DFT results

Sr$_2$BiO$_2$(AsO$_4$) (Cmc2$_1$); PBE; calculated lowest direct bandgap: 3.17 eV
SrCaMnO$_4$ (I4mm); r2SCAN+U; calculated band gap E$_g$: 1.30 eV
Mg$_2$FeRuO$_6$ (R3); r2SCAN+U; ρ$_{calc}$: 4.82 g/cc; signed distance to the hull of all other phases (positive above): 15 meV/atom
Ca$_2$FeO$_3$Cl (P4/nmm); PBE; ΔE$_f$: -2.27 eV per atom
BaCo$_2$P$_4$ (I4/mmm), no spin; r²SCAN; ΔE$_f$: -0.67 eV per atom
CuBeScTe$_3$ (R3m); HSE06; calculated band gap E$_g$: 0.92 eV
CaReO$_3$ (R$\bar{3}$c); r²SCAN; ρ$_{calc}$: 7.73 g/cc; cohesive energy of the solid: 5.92 eV per atom
SrCrAsF (P4/nmm); r²SCAN; atomic volume: 18.9 Å³ per atom
YCr(BO$_3$)$_2$ (R$\bar{3}$); PBEsol; energy width W of the d bands nearest the Fermi level: 0.38 eV; magnitude of the largest tight-binding hopping matrix element of the frontier d bands: 0.032 eV; on-site energy spread within the frontier d manifold: 0.03 eV
CoO$_2$ (Pnma); r2SCAN+rVV10; net spin moment: 0.00 Bohr magnetons per atom
Na$_2$PdSb$_2$ (Cmcm); LDA; ΔE$_f$: -0.41 eV per atom
Y$_3$Pt$_2$P$_2$ (R$\bar{3}$m); r2SCAN+rVV10; net spin moment: 0.00 Bohr magnetons per atom
ZnSiP$_2$ (P$\bar{4}$m2); r2SCAN+rVV10; net spin moment: 0.00 Bohr magnetons per atom
V$_5$O$_4$(PO$_4$)$_2$ (P1); r²SCAN; ΔE$_f$: -2.55 eV per atom
Si$_3$TeO$_8$ (C2); r²SCAN; ρ$_{calc}$: 3.07 g/cc; signed distance to the hull of all other phases (positive above): 73 meV/atom; cohesive energy of the solid: 5.71 eV per atom
MgBe$_4$O$_5$ (P2$_1$); r²SCAN; ΔE$_f$: -2.92 eV per atom